Calculated properties

GeS [R3m], +1% uniaxial strain along [0001] by PBEsol0 (remark: doubtful: the step to a band edge, which was taken from another method's bands, may not hold here) -> computed Eg 0.83 eV; vs measured: unstrained GeS (Pnma): band gap 1.77 eV (298 K)